Ir$_{4}$CuGa$_{3}$ (space group Fmmm) / HISS / calculated band gap 0.00 eV
BiSF, sheet / WC (remark: doubtful) / conduction band minimum below the vacuum level 5.12 eV
MgHg$_{2}$S$_{3}$(100) surface (space group Cmc2$_{1}$), t$_{film}$ = 18.4 Å / r2SCAN / ionisation energy 6.15 eV
ScGe2TaO8 (space group I-4) / PBEsol0 / calculated max. energy gap near E$_{F}$ 6.077 eV / calculated energy separation between the highest filled and lowest empty states 6.077 eV
TlO$_{4}$Br (space group Pnma), Cd dopant on a Tl site, 1-in-4 replacement / PBEsol / calculated max. energy gap near E$_{F}$ 0.928 eV / calculated energy separation between the highest filled and lowest empty states 0.000 eV
RhGe$_{4}$(10$\bar{1}$0) surface (space group P3$_{1}$21), t$_{film}$ = 14.3 Å / WC (remark: doubtful: it includes the strain energy of another functional's geometry) / γ$_{surf}$ 1.19 J/m^2
KGa$_{3}$ (space group F222) / PBEsol / calculated max. energy gap near E$_{F}$ 0.224 eV / calculated energy separation between the highest filled and lowest empty states 0.224 eV
K$_{2}$TlGaF$_{6}$ (space group R$\bar{3}$), S dopant on a F site, 1-in-18 replacement / r2SCAN / M$_{tot}$ per cell 1 μ_B / maximum site-projected spin moment 0.497 μ_B
SrPbSe$_{2}$(110) surface (space group P4/mmm), t$_{film}$ = 18.4 Å / BLYP / calculated band gap 1.36 eV
Ga$_{7}$AlAsSb$_{7}$ (space group R3m), neutral antisite Al on the Sb sublattice (site 7 of 7), 48-atom cell, μ$_{i}$ = μ$_{i}$(pure element) / LDA (remark: doubtful: it includes the strain energy of another functional's geometry) / formation enthalpy 1.54 eV
V$_{4}$Cr$_{3}$(010) surface (space group Cm), t$_{film}$ = 7.2 Å / MS-PBEl / calculated band gap 0.00 eV
Ca$_{5}$MgZn$_{2}$ (space group Fmmm), neutral Zn self-interstitial, 32-atom cell, μ$_{i}$ = μ$_{i}$(pure element) / r2SCAN / formation enthalpy 0.14 eV
Cr3Pd7 (space group C2/m), (010) surface, 7.7 Å film / r2SCAN (remark: not the ground state) / WF 4.61 eV
NbVF6 (space group Fm-3m), Hf substituting for Nb, 1 in 4 / r2SCAN (remark: not the ground state; doubtful) / substitution energy -4.35 eV
AgRh$_{5}$Se$_{8}$ (space group F$\bar{4}$3m) / HSE06 / density of states N(E) averaged over approximately E$_{F}$ ± 0.4 eV 0.418 states/eV per atom
Sc$_{5}$SnBi$_{4}$ (space group I4/m) / HSE06 / density of states N(E) averaged over approximately E$_{F}$ ± 0.4 eV 0.235 states/eV per atom
NbCoGe(100) surface (space group Pnma), t$_{film}$ = 9.4 Å / r2SCAN / γ$_{surf}$ 2.72 J/m^2
Sr2AuZn4Ge3 (space group C222), K substituting for Sr, 1 in 6 / r2SCAN / lattice parameter a 6.087 angstrom / unit cell dimension b 6.141 angstrom / c 10.83 angstrom / average nearest-neighbor distance at the 16-coordinate dopant site 3.398 angstrom / per-atom volume change ΔV/V$_{0}$ 0.409 %
Zr$_{2}$N$_{2}$Te (space group P$\bar{3}$m1), Ta dopant on a Zr site, 1-in-12 replacement / BEEF-vdW / density of states N(E) averaged over approximately E$_{F}$ ± 0.4 eV 0.147 states/eV per atom
Ru$_{2}$CuAl$_{3}$(100) surface (space group P4/nmm), t$_{film}$ = 8.5 Å / PBEsol / density of states N(E) averaged over approximately E$_{F}$ ± 0.2 eV 0.539 states/eV per atom
Y$_{3}$Ru$_{2}$Au(110) surface (space group P4/mmm), t$_{film}$ = 12.0 Å / HSE06 / WF 3.51 eV
La$_{2}$Y$_{3}$Pt$_{2}$ (space group P$\bar{1}$) / PBEsol / volume 27.1 Å3/atom
Sc$_{3}$In$_{2}$Al (space group P4/mmm), Cd dopant on an In site, 1-in-8 replacement / HSE06 / substitution energy 0.33 eV
In$_{2}$Al$_{5}$GaTe$_{4}$S$_{4}$ (space group Cm) / HSE06+D3 / average distance from Te to its 3 nearest neighbors 2.683 angstrom
TiNbMnRu (space group F$\bar{4}$3m) / PBEsol / minimum optical phonon frequency ω$_{min}$ at the Γ point (imaginary modes negative) 220.9 cm^-1
HfTi$_{5}$Zr$_{2}$O$_{2}$ (space group I4/mmm) / LAK (remark: doubtful: it includes the strain energy of another functional's geometry) / ΔE$_{mix}$ vs. Pm$\bar{3}$m Hf$_{3}$ZrO and Pm$\bar{3}$m Ti$_{3}$ZrO 12.93 meV atom⁻¹
RhPt (space group P4/nmm), (100) surface, 10.9 Å film / HSE06 (remark: doubtful: it includes the strain energy of another functional's geometry) / γ$_{surf}$ 2.35 J/m^2
LiSc$_{2}$RuO$_{6}$ (space group P2$_{1}$/c), Zr dopant on a Sc site, 1-in-8 replacement / optB88-vdW (remark: not the ground state; doubtful: it includes the strain energy of another functional's geometry) / substitution energy -0.69 eV
SrS$_{3}$(100) surface (space group P$\bar{4}$2$_{1}$m), t$_{film}$ = 10.0 Å / HSE06 / calculated band gap 2.33 eV
AgInSn$_{2}$ (space group P4/mmm), Pb dopant on an Ag site, 1-in-9 replacement / r2SCAN / average nearest-neighbor distance at the 12-coordinate dopant site 3.328 angstrom
Ti3Pd4 (space group R-3), neutral Ti vacancy, 28-atom cell, Pd-rich / MACE-MPA-0 (machine-learned potential) / formation enthalpy 0.19 eV
Zn2ZrGe2 (space group Cmcm), (001) surface, 7.6 Å film / HISS (remark: doubtful: it includes the strain energy of another functional's geometry) / γ$_{surf}$ 1.37 J/m^2